Q: What does r²SCAN+rVV10 give for Cs<sub>2</sub>Mg<sub>3</sub>Te<sub>4</sub> (Ibam) (gap: G0W0, wavelength: 589, thickness: 500)?
A: The computed Kane parameter E<sub>p</sub> for the transition across the lowest direct bandgap is 0.00 eV.

Q: What does r²SCAN+U give for Cu2NiO4 (C2/c)?
A: The maximum magnetic moment on an individual atom is 1.68 Bohr magnetons, the saturation magnetization is 0.00 T and the energetic preference for ferromagnetism over the lowest-lying alternative ordering is -12 meV per magnetic atom.

Task: estimate the G0W0 from HSE06 with spin-orbit coupling result for InSn<sub>2</sub>As (R3m) (start: HSE06).
Answer: energy margin of the topological classification (G0W0) 0.26 eV, E<sub>inv</sub> (G0W0, negative for inverted bands) -0.26 eV and lasting inversion energy from one-shot GW -0.26 eV

Task: estimate the HSE result for Cd<sub>3</sub>IrO<sub>6</sub> (R-3).
Answer: maximum magnetic moment on an individual atom 1.26 Bohr magnetons, saturation magnetization 0.00 T and energetic preference for ferromagnetism over the lowest-lying alternative ordering -36 meV per magnetic atom